DFT results

Within SevenNet-l3i5+D3(BJ) (machine-learned potential), the point defect Te_Se (next to 3 Zr) in ZrSn3S6Se2 in P3m1, no. 156 (substituted fraction x = 1/6) is found to have an energy of substitution of 0.69 eV. Within DFT-r2SCAN, the (110) surface of TiIr8 in I4/mmm, no. 139 (film 11.5 angstroms in thickness) is found to have a theoretical bandgap of 0.00 eV. The point defect P_Sb in FrNa2SbS4 in I-42m, no. 121 (substituted fraction x = 1/4) was studied in HSE12, where its theoretical width of the largest electronic gap close to EF equals 3.570 eV and its theoretical occupied-unoccupied gap equals 3.570 eV. The (100) surface of Rh3In in Pmmn (4.5 Å film) was studied in DFT-r2SCAN, where its DOS near EF (about ±0.2 eV) equals 0.929 states/eV per atom. Within B3LYP, the point defect P_S in Sn3S2Se4 in P-3m1, no. 164 (doped with 12.5% phosphorus) (remark: doubtful) is found to have a theoretical width of the largest electronic gap close to EF of 0.636 eV and a theoretical occupied-unoccupied gap of 0.636 eV. Within DFT-r2SCAN, Ti3Fe2Ga in P4/mmm, no. 123 is found to have an E_form of -0.27 eV/atom. The (101) surface of Ag2Cu3 in P4/nmm, no. 129 (film 11.3 angstroms in thickness) was studied in GAM (remark: doubtful: it includes the strain energy of another functional's geometry), where its surface energy γ equals 1.05 J/m². Within DFT-r2SCAN, the (110) surface of Li2SiO3 in Cmc21, no. 36 (film 14.0 angstroms in thickness) is found to have a mean nearest-neighbour (NN) spacing of 1.702 angstrom, an extent of the slab's atomic coordinates along the surface normal of 13.88 angstrom and a minimum atomic pair distance r_min of 1.566 angstrom.